Computed values

Q: What does HISS+SOC give for the (010) facet of ScBi3Se6 (P21/m) (slab thickness = 4.0 Å)?
A: The ionization potential (IP) is 6.20 eV.